{"formula": "CuAu₆In₂", "sg": "C2/m", "xc": "PBEsol", "density of states N(E) averaged over approximately E_F ± 0.2 eV [states/eV per atom]": 0.291}
{"formula": "Sc5SeS4", "sg": "Immm", "case": "-0.5% uniaxial strain along [100]", "xc": "HSE06", "density of states N(E) averaged over approximately E_F ± 0.2 eV [states/eV per atom]": 0.438, "elastic strain energy [meV atom⁻¹]": 0.147, "uniaxial normal stress (compression negative) [GPa]": -0.424}
{"formula": "BaSrNiVO₆", "sg": "F-43m", "xc": "HSE06", "density of states N(E) averaged over approximately E_F ± 0.2 eV [states/eV per atom]": 0.093, "degree of spin polarisation around E_F [%]": 100, "largest single-site spin moment (m_max) [μB]": 1.270}
{"formula": "AuIn₄P₂", "sg": "C2/m", "case": "lattice fixed to that of AuSn₄P₂", "xc": "r²SCAN", "density of states N(E) averaged over approximately E_F ± 0.2 eV [states/eV per atom]": 0.359}
{"formula": "TaV₇", "sg": "I4/mmm", "case": "+4.5% shear, axes [001] and [100]", "xc": "r2SCAN+SOC", "density of states N(E) averaged over approximately E_F ± 0.2 eV [states/eV per atom]": 1.659}
{"formula": "Y₃AlTe₆", "sg": "R-3", "case": "lattice fixed to that of Sc₃AlTe₆", "xc": "SG4", "density of states N(E) averaged over approximately E_F ± 0.2 eV [states/eV per atom]": 0.181}
{"formula": "Co₂TiCu₂", "sg": "R-3m", "xc": "r²SCAN", "density of states N(E) averaged over approximately E_F ± 0.2 eV [states/eV per atom]": 0.618, "degree of spin polarisation around E_F [%]": -7.72, "largest single-site spin moment (m_max) [μB]": 1.434}
{"formula": "HgSnBi₂", "sg": "Fm-3m", "case": "lattice fixed to that of CdSnBi₂", "xc": "PBEsol+D3", "density of states N(E) averaged over approximately E_F ± 0.2 eV [states/eV per atom]": 0.662, "mean Fermi speed [10⁵ m/s]": 8.152}
{"formula": "Mg2Rh2Ga3", "sg": "C2/m", "xc": "PBEsol", "density of states N(E) averaged over approximately E_F ± 0.2 eV [states/eV per atom]": 0.341}
{"formula": "HgF", "sg": "P6₃mc", "xc": "MN12-L", "density of states N(E) averaged over approximately E_F ± 0.2 eV [states/eV per atom]": 0.264, "mean Fermi speed [10⁵ m/s]": 7.264}
{"formula": "Ti₆Y₂N", "sg": "P-3m1", "case": "4.5 GPa", "xc": "PBEsol", "density of states N(E) averaged over approximately E_F ± 0.2 eV [states/eV per atom]": 1.084}
{"formula": "Fe5Pb", "sg": "P4/mmm", "xc": "PBEsol", "density of states N(E) averaged over approximately E_F ± 0.2 eV [states/eV per atom]": 0.795, "degree of spin polarisation around E_F [%]": -25.81, "Voigt–Reuss–Hill shear modulus [GPa]": 43.91, "Young's modulus (Voigt–Reuss–Hill average) [GPa]": 117.4, "stiffness matrix element C11 [GPa]": 164.8, "stiffness matrix element C12 [GPa]": 104.9}